Q: What does DFT-HSE06 give for ScNi2Al2 (P4/nmm)?
A: The average DOS within approximately ±0.2 eV of the Fermi level is 0.417 states/eV per atom.